Calculated properties

Q: What does DFT-r2SCAN give for IrO2 (Pa-3)?
A: The enthalpy of formation is -0.86 eV atom⁻¹.
When IrO2 (P42/mnm) is measured, the formation enthalpy is -241.5 kJ/mol, or -0.8343 eV/atom (298 K).

Q: What does DFT-HSE06 give for tetragonal AgNiCo2 (#139) (remark: doubtful: it includes the strain energy of another functional's geometry)?
A: The enthalpy of formation is 0.16 eV atom⁻¹.